DFT results

Compound; Case; Theory; Remark; Mean static dielectric constant ε0; Static relative permittivity along the a axis; Total (electronic + ionic) dielectric constant along b; Total (ionic + electronic) dielectric constant in the c direction
8-formula-unit SrZrO3 perovskite supercell with 6 Ca substituted for Sr; one quasi-random atomic arrangement, lattice vectors frozen at their stress-free values, symmetry P21/m, pseudo-cubic axes a, b, c from shortest to longest, one domain at 0 K; r2SCAN+rVV10 with PBEsol's Born charges and ε∞; this method missed its lab check; 35.1; 44.7; 32.6; 28.1